Simulation summary

| Crystal | Symmetry | Case | Method | Result |
|---|---|---|---|---|
| Ti₂TaPt₃ | Imma, #74 | - | r2SCAN meta-GGA | field gradient Vzz (Ta) -3.01 ×10²¹ V/m²; quadrupole coupling size (Ta) 231 MHz; highest NQR line (Ta) 45.5 MHz |
| PtAuZn₂ | Pmmm, #47 | 197Au Mössbauer spectrum | r2SCAN meta-GGA | quadrupole splitting (Au) -1.68 mm/s; field gradient Vzz (Au) -14.2 ×10²¹ V/m²; field gradient's asymmetry (Au) 0.84 |